DFT results

Calculations on an SnS-type monolayer of SnSe (at +1% biaxial strain, uniform polarization reversal at fixed lattice, s is the path length over all atoms) with r2SCAN+rVV10 (remark: not checked against measurements) yield a polar displacement of the metals along the armchair axis at s = 0.14 Å of 0.33 Å, a polar displacement of the metals along the armchair axis at s = 0.27 Å of 0.23 Å, a polar displacement of the metals along the armchair axis at s = 0.45 Å of 0.09 Å, a polar displacement of the metals along the armchair axis at s = 0.56 Å of 0.03 Å and a polar displacement of the metals along the armchair axis at s = 0.66 Å of 0.00 Å.